Computed values

Q: What does AM05 give for the (110) facet of orthorhombic Cu3NiPt (space group Imm2, #44) (film thickness 6.3 Å)?
A: The density of states within about 0.2 eV of the Fermi energy is 0.937 states/eV per atom.

Task: estimate the r2SCAN meta-GGA result for BiGaO3 (space group P21/c).
Answer: atomic volume 14.3 A^3/atom

Task: estimate the GGA-PBEsol result for a neutral Cu vacancy in tetragonal AuCuGe2La (space group I-4m2, #119) (25-atom supercell, referenced to the pure elements).
Answer: ΔEf 0.65 eV

Q: What does r2SCAN meta-GGA give for a Ge atom occupying an Al lattice site (next to 4 P) in monoclinic Al2In3NP4 (space group Cm, #8) (substitution level 1/6)?
A: The lattice parameter a is 6.807 angstrom, the lattice constant b is 3.926 angstrom, the cell length c is 16.26 angstrom, the mean dopant–neighbour distance over the 4 closest atoms is 2.377 angstrom and the relative change in volume per atom is 0.852 %.

Q: What does HSE06 hybrid DFT give for Pb substituting for In in Ag3In (space group P63/mmc) (1 in 6)?
A: The density of states within about 0.4 eV of the Fermi energy is 0.279 states/eV per atom.

Task: estimate the GAM result for the (100) facet of orthorhombic NiScSn (space group Pnma, #62) (film thickness 6.6 Å).
Answer: WF 3.86 eV

Task: estimate the r²SCAN+SOC result for a neutral Cu interstitial in RuPt2CuAl2 (space group P-4m2) (24-atom cell, from the pure elements) (remark: doubtful: it includes the strain energy of another functional's geometry).
Answer: ΔEf -0.91 eV

Task: estimate the r²SCAN+D3(BJ) result for a H atom occupying an O lattice site in rhombohedral AuClO (space group R-3, #148) (substitution level 1/12) (remark: doubtful: it includes the strain energy of another functional's geometry).
Answer: ΔE_sub 1.57 eV

Q: What does HSE06 hybrid DFT give for monoclinic Ni5O3S5 (space group Cm, #8)?
A: The density of states within about 0.4 eV of the Fermi energy is 0.358 states/eV per atom.

Task: estimate the HSE06 hybrid DFT result for the (001) facet of monoclinic Fe3Ni8 (space group C2/m, #12) (film thickness 8.6 Å) (remark: doubtful: the cells may be in different spin or electronic states, so their differences needn't come from the stated change).
Answer: WF 3.94 eV

Q: What does GGA-PBEsol give for orthorhombic F6Pb2Sr (space group Immm, #71) (remark: without LO-TO splitting)?
A: The maximum zone-center phonon frequency (no LO-TO splitting) is 320 cm⁻¹.

Task: estimate the GGA-PBEsol result for the (010) facet of monoclinic FSeTl3 (space group P21/m, #11) (film thickness 8.5 Å).
Answer: conduction band minimum below the vacuum level 2.90 eV